Computed values

1. α-cristobalite SiO2(101) with 2.4 OSiMe3 and 2.4 OH per nm², surface C atom (bonded to 3 H, and to C of the adsorbate; 0.2 Å below the adsorbate-free surface's top heavy atom) beside reacted acetic acid (turned into C3H7O2 (with CH3 from the slab, on Si)), coverage 0.61 per nm²: PBEsol ΔSCF on r2SCAN+rVV10 geometries (remark: its lab check passed, but had no case like this; one of several forms of this termination; other products may be lower) C 1s BE (vs. E$_{vac}$ of the adsorbate-free surface, one-point calibration to experiment) 289.73 eV
2. IGZO (#10), aluminum incorporated on the zinc sublattice next to the oxygen vacancy (Al$_{\mathrm{Zn}}$–V$_{\mathrm{O}}$), cations ordered, O site, first shell of 3 In + 1 Zn with mean distance 2.12 Å, m$_{tot}$ = 1 μB at q = +2 and 0 μB at q = +1, metastable (not lowest-energy) state at q = +1: DD-r2SCAN + one-dimensional multiphonon theory with HSE06 coupling (remark: one charge is never the lowest (negative U); the pair isn't bound at some charges; from an extrapolated curve; near or past the s-wave limit, so it only shows fast capture; such values missed their lab check badly, and real capture can be far faster) electron capture cross-section σ$_{n}$ at room temperature via direct multiphonon emission, defect charge q = +2 before capture 6.4e-12 cm²